{"compound": "Al", "space_group": "Fm-3m", "system": "free-standing 2.35 nm diameter [100] nanowire, 109 atoms per repeat", "method": "DFT-r2SCAN", "density of states at the Fermi level [states/(eV atom)]": 0.408}
{"compound": "amorphous In-Ga-O with In:Ga = 3:1", "system": "O atom (bonded to 4 In; 3.49 Å from the defect) at interstitial H (charge -1; as a hydroxyl; nearest metals In at 2.6 Å, In at 2.6 Å, In at 3.2 Å, Ga at 3.2 Å and In at 3.3 Å)", "method": "LAK on r2SCAN geometries", "remark": "such values missed their lab check; a learned potential made the glass; it may ionize in a larger cell; metals trap two of the electrons, and in HSE06 such forms are almost never as stable as charge +1", "quadrupole coupling C_Q of ¹⁷O [MHz]": -1.59}
{"compound": "InGaZnO4 in the amorphous state", "system": "In atom (bonded to 6 O; 3.77 Å from the defect) at an O vacancy (charge 0; the missing O was bonded to 1 In, 1 Ga and 2 Zn; nearest metals In at 1.7 Å, Ga at 1.7 Å, Zn at 2.4 Å, Zn at 2.8 Å and In at 3.6 Å)", "method": "HSE06 on r2SCAN geometries", "remark": "such values missed their lab check, which had only other elements; a learned potential made the glass", "quadrupole coupling C_Q of ¹¹⁵In [MHz]": -187}
{"compound": "gas-phase reaction cyclo[C(CH2CH3)(SiH3)CHCHCHCH] → cyclo[CH(CH2CH3)CHCHCHCH] + SiH2", "method": "ωB97M-V//PBE0-D3(BJ)", "remark": "not checked against measurements", "reaction enthalpy at 298 K [kJ/mol]": 240.3}
{"compound": "reaction CH2C(O)CHCCHCH* + O* → CH2C(O)CHCCHC* + OH* on the Rh(111) surface", "method": "optB88-vdW//rev-vdW-DF2", "remark": "not checked against measurements", "reaction energy (each species adsorbed separately) [eV]": 0.36}
{"compound": "the reaction Al(C2H5)2* + ScI3* → Al(C2H5)2I* + ScI2* on Al/Sc-terminated Al3Sc(111)", "method": "r2SCAN+rVV10//rev-vdW-DF2", "remark": "this method puts whole depositions too far uphill; an adsorbate has partly split", "reaction energy (each species adsorbed separately) [eV]": 0.71}
{"compound": "CH3C(O)OOH + SiF(OH)2(SiH3) → CH3COOH + SiF(OH)2(OSiH3) (in water)", "system": "undissociated molecules at 1 mol/L in pure water, no explicit solvent", "method": "LC-ωPBE-D3(BJ)/SMD//B3LYP-D4", "remark": "checked against only a few measurements", "Gibbs energy of reaction at 25 °C [kJ/mol]": -537.0}
{"compound": "surface reaction C2H2* → CHC* + H* on the Si-terminated PtSi(011) surface (axes b < a < c)", "method": "harmonic transition-state theory on rev-vdW-DF2", "remark": "this method missed its lab check on barriers", "log10 of the forward rate constant in s⁻¹ (200 °C)": -7.4, "log10 of the forward rate constant in s⁻¹ (300 °C)": -3.6, "log10 of the forward rate constant in s⁻¹ (400 °C)": -0.9, "log10 of the backward rate constant in s⁻¹ (300 °C, per site at unit coverages)": -0.1, "log10 of the reaction probability per collision from the gas (300 °C)": -1.0}
{"compound": "zinc-blende AlP", "space_group": "F-43m", "system": "interstitial Cu, charge +1, no free-carrier scattering", "method": "HSE06 (partly with r2SCAN force constants) + T-matrix and Boltzmann transport", "remark": "the same calculation in r2SCAN missed its lab check on dopants that give free carriers; the defect's scattering is probably a little low", "threshold defect concentration (lowering the lattice thermal conductivity at 300 K by 10%) [cm⁻³]": 3.3e+18, "threshold defect concentration (lowering the lattice thermal conductivity at 300 K by 50%) [cm⁻³]": 7.1e+19}
{"compound": "P42/nmc ZrO2 containing 6.25 cation% La, 3.12 cation% Si and compensating vacancies on 1.56% of O sites", "system": "stress-free, one quasi-random Zr29La2SiO63 cell", "method": "DFT (LDA)", "remark": "not checked against measurements", "mean optical permittivity": 5.45}
{"compound": "the gas-phase ion-pair formation e⁻ + MnMe(CO) → MnMe⁻ + CO⁺ + e⁻", "method": "ωB97M-V//ωB97X-D3(BJ)", "remark": "not checked against measurements; a structure keeps a stray imaginary mode", "thermochemical threshold energy at 0 K [eV]": 13.97}
{"compound": "substrate-free HfO2 film 5 cation layers thick, cut parallel to the (101) plane of the tetragonal P42/nmc crystal", "system": "indexed on a 3.6 × 3.6 × 5.2 Å cell, at -3% biaxial strain, bare", "method": "r2SCAN+rVV10", "remark": "not checked against measurements", "mean bond length of O bound to 3 cations (at the surface) [Å]": 2.18, "mean Bader charge of O bound to 3 cations (at the surface) [e]": -1.34, "mean bond length of O bound to 4 cations (at the surface) [Å]": 2.17, "mean Bader charge of O bound to 4 cations (at the surface) [e]": -1.34}
{"compound": "amorphous In-Ga-Zn-O (In:Ga:Zn = 2:3:1)", "system": "O atom (bonded to 1 In and 2 Ga; 2.69 Å from the defect) at interstitial H (charge -1; as a hydroxyl; nearest metals Ga at 2.5 Å, In at 2.5 Å, Ga at 2.6 Å, Ga at 3.0 Å and Ga at 3.0 Å)", "method": "DFT-r2SCAN", "remark": "such values missed their lab check; a learned potential made the glass; it may ionize in a larger cell; metals trap two of the electrons, and in HSE06 such forms are almost never as stable as charge +1", "quadrupole coupling C_Q of ¹⁷O [MHz]": 5.41, "field-gradient asymmetry η": 0.04}
{"compound": "V-O bond breaking by H2O2(aq), without O-O scission, in V2O5 modeled as a VO(OH)2-OVO(OH)2 cluster", "system": "3 further explicit waters, etchant at 1 mol/L, a path on which the metal first binds the new group", "method": "ωB97M-V/C-PCM//B3LYP-D4", "remark": "this method missed its lab check; includes the metal's uptake of water; the metal may hold too few waters; forms with a further bridge, which can be much lower, were left out", "Gibbs energy of the reactant complex relative to the separated reactants (25 °C) [kJ/mol]": 40.4, "Gibbs energy of the first transition state relative to the separated reactants (V-O forms, 25 °C) [kJ/mol]": 58.8, "Gibbs energy of the first intermediate relative to the separated reactants (with the bond whole and a new group other than water on the metal, 25 °C) [kJ/mol]": 52.4, "Gibbs energy of the second intermediate relative to the separated reactants (with the bond whole and a new group other than water on the metal, 25 °C) [kJ/mol]": 34.0, "Gibbs energy of the third transition state relative to the separated reactants (V-O forms and H transfer, 25 °C) [kJ/mol]": 44.6, "Gibbs energy of the third intermediate relative to the separated reactants (with the bond whole and a new group other than water on the metal, 25 °C) [kJ/mol]": 4.6}
{"compound": "gas-phase reaction Rh(acac)3 + H2O → Rh(OH)(acac)2 + Hacac", "system": "acac: acetylacetonato", "method": "PBE0-D3(BJ)", "remark": "not checked against measurements", "reaction enthalpy at 298 K [kJ/mol]": 158.2, "reaction entropy at 298 K and 1 bar [J/(mol K)]": 77}
{"compound": "Co(cyclo[CCHCHCHCH])(CO)2 on Co(0001)", "method": "optB88-vdW//rev-vdW-DF2", "remark": "the same calculation in rev-vdW-DF2 missed its lab check; some starts fell apart, so it may be short-lived", "formation energy (against Co(s), CH4(g), H2O(g) and H2(g)) [eV]": 7.62}
{"compound": "gas-phase SiOF(OH) fragmenting into SiF(OH) and atomic oxygen", "method": "r2SCAN-D4//ωB97X-D3(BJ)", "remark": "not checked against measurements", "bond dissociation energy at 0 K [eV]": 5.65}
{"compound": "the reactant complex of the gas-phase abstraction SiH2Cl2 + O → SiHCl2 + OH", "system": "triplet", "method": "ωB97M-V//ωB97X-D3(BJ)", "remark": "not checked against measurements", "enthalpy at 298 K relative to the separated reactants [kJ/mol]": -6.3}
{"compound": "gas-phase dissociation GeH3(OtBu)⁻ → GeH3⁻ + OtBu", "method": "ωB97M-V//ωB97X-D3(BJ)", "remark": "not checked against measurements; the ion is at best metastable", "dissociation energy at 0 K [eV]": 1.40}
{"compound": "atomic O adsorbed on bare Au(111)", "system": "coverage 0.86 per nm²", "method": "RPBE", "remark": "the real surface's reconstruction is left out", "shortest bond from adsorbate O to surface Au [Å]": 2.16}
{"compound": "MoCl4 adsorbed on the Mo(110) surface precovered with 10.7 × 10^14 O atoms/cm²", "system": "1.12 nm² cell", "method": "optB88-vdW//rev-vdW-DF2", "remark": "the same calculation in rev-vdW-DF2 missed its lab check on clean surfaces; it may split as it lands; a ligand has nearly left the adsorbed molecule; the layer has a lower arrangement that the search missed", "adsorption energy (negative if bound) [eV]": -2.70}
{"compound": "gaseous TiCl2(OH)2", "system": "name: dichlorodihydroxotitanium", "method": "binary-encounter-Bethe (BEB) theory on Hartree-Fock orbitals with an ωB97M-V threshold", "remark": "not checked against measurements; Hartree-Fock's electronic state may differ from DFT's", "peak total electron-impact ionization cross section [Å²]": 12.3, "electron energy at the peak of the ionization cross section [eV]": 81}
{"compound": "adsorbate-free β-Si3N4(0001)", "system": "reaction HfCl3* → HfCl2* + Cl* (further dissociation; following HfCl4 → HfCl3* + Cl*; the grafted Hf is bonded to three N of the surface), 1.50 nm² cell", "method": "rev-vdW-DF2//r2SCAN+rVV10", "remark": "not checked against measurements", "reaction energy [eV]": 0.49}
{"compound": "the gas-phase dissociative ionization e⁻ + Ru(CO)2(CNMe) → Ru(CO)(CNMe) + CO⁺ + 2 e⁻", "system": "CNMe: methyl isocyanide", "method": "PBE0-D3(BJ)//ωB97X-D3(BJ)", "remark": "not checked against measurements; a ground state's spin is unsure", "thermochemical threshold energy at 0 K [eV]": 15.94}